Computed values

NbWSi (Fmmm) | DFT-PBEsol | formation enthalpy -0.41 eV/atom
Bi2SbAsSe2Te4 (Pm) | r2SCAN+D3(BJ) | formation enthalpy -0.22 eV/atom
SrMg7O8 (P3m1) | DFT-r2SCAN | formation enthalpy -2.79 eV/atom
VTa4HfC6 (P-3m1) | MS-PBEl | formation enthalpy -0.62 eV/atom
CaAu2P (Cm) | PET-OMat-S (machine-learned potential) | formation enthalpy -0.63 eV/atom
SnPb3STe3 (Pmm2) | optB88-vdW | formation enthalpy -0.51 eV/atom
In3YSb2Te6 (Cm) | DFT-r2SCAN | formation enthalpy -0.49 eV/atom
SrAg2GaAl (Imm2) | PET-OMAD-S (machine-learned potential) (remark: doubtful: it relaxed to a cell whose proportions differ from the given one's by over 8%) | formation enthalpy -0.29 eV/atom
Ca2AuNi2 (Immm) | DFT-HSE06 (remark: doubtful: it includes the strain energy of another functional's geometry) | formation enthalpy -0.29 eV/atom
SrCaPt3Zn (R3m) | r2SCAN+SOC | formation enthalpy -0.88 eV/atom
Li2PdCu9 (P-3m1) | PET-OMat-S (machine-learned potential) | formation enthalpy -0.07 eV/atom
BaIn4GeSi2 (P4/mmm) | DFT-HSE06 | formation enthalpy -0.02 eV/atom
rubidium magnesium hydride (R-3m) | PET-OMAD-S+D3(BJ) (machine-learned potential) | formation enthalpy -0.32 eV/atom
Li2CS3 (P21/m) | DFT-r2SCAN (remark: doubtful: it includes the strain energy of another functional's geometry) | formation enthalpy -0.59 eV/atom
Rb2PdH2 (I4/mmm) | RPA@r2SCAN | formation enthalpy -0.28 eV/atom
ScAuAg (I4mm) | DFT-r2SCAN | formation enthalpy -0.63 eV/atom